Calculated properties

compound & method & calculated band gap [eV] & observed \\
\hline
C54 Ge2Ti & HSEsol & 0.0 & band gap 0 eV (metallic, no gap) \\